Computed values

DFT-r2SCAN predicts that LiBaLuS3 (Cmcm) has a barycentre of the filled part of the S 3p band referenced to the valence band edge E_v of -1.70 eV.
DFT-r2SCAN predicts that copper antimony disulfide (No. 9) has a barycentre of the filled part of the S 3p band referenced to the valence band edge E_v of -3.69 eV.